| formula | space group | system | theory | remark | result |
|---|---|---|---|---|---|
| fluorite-type In$_2$Pt | - | vanadium at the platinum position, on 1 of 8 sublattice sites | r2SCAN | - | near-Fermi-level density of states (DOS, window half-width ≈ 0.4 eV) 0.418 states/eV per atom; spin polarization near the Fermi level -0.28 %; total spin magnetic moment of the cell 2.802 μB; largest local spin magnetic moment μ$_{spin}$ 2.643 μB |
| Al$_2$GaPAs$_2$ | Immm, #71 | (001) surface, 17.0 Å slab | r²SCAN+D3(BJ) | doubtful: it includes the strain energy of another functional's geometry | surface formation energy 0.94 J m-2 |